DFT results

Compound	Symmetry	Method	Spin Hall conductivity (r2SCAN) [ħ/e S/cm]	SHC for spin along the spin-current direction (r2SCAN) [ħ/e S/cm]
Cu₆Pd₃Te₅	I4/mmm	r2SCAN, intrinsic part, bands filled at 300 K	269	172